Formula & Case & Theory & Ge-O Wiberg bond order (bond to the leaving group) & Intrinsic atomic orbital charge on the central Ge [e] & Intrinsic atomic orbital charge on the leaving O [e] & Ge-Cl Wiberg bond order (forming bond) \\
\hline
TS1 structure for attack of HCl on Ge(OGeH$_3$)$_2$(OH)-OGeH$_3$ (a molecular model of GeO$_2$) leading to Ge–O cleavage in water & 3 further explicit waters, etchant at 1 mol/L, its parts already together, associative path; at this point: Ge-Cl forms and H transfer & ωB97M-V/SMD//B3LYP-D4 & 0.73 & 1.62 & -0.91 & 0.43 \\